Calculated properties

* CaxPb1−xSnO3 (x = 0.5)/AgNbO3, coherently strained to (001)-oriented SrTiO3: a dielectric-dependent hybrid with spin–orbit coupling hole barrier from the first layer into the second 0.0657 eV, computed first layer's gap 3.51 eV, computed second layer's gap 2.18 eV
* rhombohedral Ti4Pb4SrBa7O24 in #166: r²SCAN shear modulus 90 GPa, Young's modulus 225 GPa
* NaCl(100) grown on Na2HgO2(001): r2SCAN+rVV10 work of separation 0.274 J/m², shortest distance across 2.32 Å, interface dipole 0.477 eV
* Fm-3m MgO(100) on Pm-3m BaSnO3(100): r2SCAN+rVV10 work of separation 2.32 J/m², shortest distance across 2.12 Å, interface dipole -0.522 eV
* Sc3Ir/Al2O3 stack: r2SCAN with HSE06 band edges (remark: a learned potential made the glass; doubtful) hole barrier 4.95 eV
* hexagonal Co(0001) grown on Mg4Ta2O9(0001): r2SCAN+rVV10 shortest distance across 2.80 Å, interface dipole 1.12 eV
* MgBr2(0001) grown on TiO2(101) [I41/amd]: r2SCAN+rVV10 work of separation 0.219 J/m², shortest distance across 3.03 Å, interface dipole -0.130 eV
* CrO2(110) grown on ZnTe(110): r2SCAN+rVV10 (remark: this method failed a lab check: work of separation) work of separation 0.950 J/m²
* tetragonal AlIrRh3Ti in #123: r²SCAN energy of formation -0.82 eV per atom
* RuO2(110)–1L BiOCl interface: r2SCAN+rVV10 with HSE06 band edges (remark: the sheet didn't stay whole; this method failed a lab check: a barrier's change between two contacts, against spectra) hole barrier 3.01 eV
* Cu(111) grown on rock-salt NbN(100): r2SCAN+rVV10 work of separation 2.01 J/m², shortest distance across 2.15 Å, contact potential 1.62 eV
* Ir(100) grown on BaSrTi2O6(110) [perovskite (100)]: r2SCAN+rVV10 shortest distance across 2.04 Å, interface dipole 1.17 eV
* Pm-3m RuAl(110) on F-43m BeTe(110): r2SCAN+rVV10 (remark: this method failed a lab check: work of separation) work of separation 1.72 J/m²
* BeSe(110) with a K2O(110) overlayer: r2SCAN+rVV10 with HSE06 band edges valence offset (film less substrate) 0.695 eV, conduction offset (film less substrate) 0.574 eV
* P63mc ZnO(11-20) on I41/amd ScVO4(110): r2SCAN+rVV10 with HSE06 band edges valence offset (film less substrate) 1.38 eV, conduction offset (film less substrate) -0.234 eV
* InxGa1−xAs (x = 0.625)/AlAs1−xSbx (x = 0.3125), coherently strained to (001)-oriented In0.375Al0.625As: HSE06 with spin–orbit coupling electron barrier from the first layer into the second 0.843 eV, hole barrier from the first layer into the second 0.197 eV, computed first layer's gap 0.557 eV, computed second layer's gap 1.60 eV
* orthorhombic Zr3P in #62, (0 2 1)-oriented surface: r²SCAN surface energy 1.91 J/m²
* YCu5(10-10) grown on SnO2(101), lattice match 2: r2SCAN+rVV10 shortest distance across 2.02 Å, interface dipole -1.83 eV
* LaB6(111) grown on Cu(111), lattice match 2: r2SCAN+rVV10 work of separation 2.17 J/m², shortest distance across 2.06 Å, contact potential -0.974 eV
* Ga4Ti3O12 in C2/m: r²SCAN energy of formation -2.67 eV per atom
* F-43m BeTe(110) on P63mc GaN(11-20): r2SCAN+rVV10 with HSE06 band edges valence offset (film less substrate) 1.75 eV, conduction offset (film less substrate) 0.930 eV
* Sb3Ta/ZrO2 stack: r²SCAN (remark: a learned potential made the glass) work function of the parted electrode 4.41 eV, unrelaxed work of separation 0.378 J/m²
* AlN(11-20) contacted by Pd3B(010): r2SCAN+rVV10 with HSE06 band edges (remark: this method failed a lab check: a barrier's change between two metals on one substrate) electron barrier 3.17 eV, hole barrier 2.48 eV
* GaAs/GaAs0.5625Sb0.4375 on GaAs(001): HSE06 with spin–orbit coupling electron barrier from the first layer into the second 0.151 eV, hole barrier from the first layer into the second -0.589 eV, computed first layer's gap 1.30 eV, computed second layer's gap 0.866 eV